With r2SCAN+rVV10, we obtain for ZrCl<sub>4</sub> on the Co(0001) surface covered by one monolayer of H occupying fcc threefold hollows (coverage 1.19 per nm², intact) a shortest nonbonded distance from adsorbate Zr to surface H of 3.54 Å and a largest change in Zr-Cl bond length on adsorption of 0.004 Å.